When GaTlCs₂F₆ (Fm3̄m, cubic) is calculated with PBEsol, Reuss's bound at 300 K, the bulk modulus in the Reuss approximation at 300 K calculated with the PBEsol functional is 34.8 GPa.
When tungsten dioxide (P2₁, monoclinic) is calculated with PBEsol, Reuss's bound at 300 K, the bulk modulus in the Reuss approximation at 300 K calculated with the PBEsol functional is 234 GPa.
We ran PBEsol, Reuss's bound at 300 K on Be₃BaO₄ (P6̄2c, hexagonal) and found that its bulk modulus in the Reuss approximation at 300 K calculated with the PBEsol functional is 134 GPa.
When GaNbO4 (P2/c) is calculated with PBEsol, Reuss's bound at 300 K, the bulk modulus in the Reuss approximation at 300 K calculated with the PBEsol functional is 196 GPa.
We ran PBEsol, Reuss's bound at 300 K on CuNiYb₂ (Amm2, orthorhombic) and found that its bulk modulus in the Reuss approximation at 300 K calculated with the PBEsol functional is 57 GPa.
We ran PBEsol, Reuss's bound at 300 K on yttrium dodecaboride (Fm3̄m, cubic) and found that its bulk modulus in the Reuss approximation at 300 K calculated with the PBEsol functional is 215.8 GPa.
We ran PBEsol, Reuss's bound at 300 K on Ti5Mo5Ge2B4 (Cm) and found that its bulk modulus in the Reuss approximation at 300 K calculated with the PBEsol functional is 212 GPa.
We ran PBEsol, Reuss's bound at 300 K on InNaK₂As₂ (Ibam, orthorhombic) and found that its bulk modulus in the Reuss approximation at 300 K calculated with the PBEsol functional is 19.7 GPa.
When CoNpB₄ (Pbam, orthorhombic) is calculated with PBEsol, Reuss's bound at 300 K, the bulk modulus in the Reuss approximation at 300 K calculated with the PBEsol functional is 234.9 GPa.
When cobalt phosphosulfide (Pca2₁, orthorhombic) is calculated with PBEsol, Reuss's bound at 300 K, the bulk modulus in the Reuss approximation at 300 K calculated with the PBEsol functional is 172.1 GPa.
When RuPdPt7Pb (I4/mmm) is calculated with PBEsol, Reuss's bound at 300 K, the bulk modulus in the Reuss approximation at 300 K calculated with the PBEsol functional is 228.3 GPa.
We ran PBEsol, Reuss's bound at 300 K on Co₂₁Re₂B₆ (Fm3̄m, cubic) and found that its bulk modulus in the Reuss approximation at 300 K calculated with the PBEsol functional is 277.3 GPa.
We ran PBEsol, Reuss's bound at 300 K on HfGa₂O₄ (P2/m, monoclinic) and found that its bulk modulus in the Reuss approximation at 300 K calculated with the PBEsol functional is 111 GPa.
When NaRbSiF₆ (F4̄3m, cubic) is calculated with PBEsol, Reuss's bound at 300 K, the bulk modulus in the Reuss approximation at 300 K calculated with the PBEsol functional is 27 GPa.
When Li11Sr2N5 (Cmmm) is calculated with PBEsol, Reuss's bound at 300 K, the bulk modulus in the Reuss approximation at 300 K calculated with the PBEsol functional is 52.1 GPa.
When MgPbO₃ (R3c, rhombohedral) is calculated with PBEsol, Reuss's bound at 300 K, the bulk modulus in the Reuss approximation at 300 K calculated with the PBEsol functional is 120.4 GPa.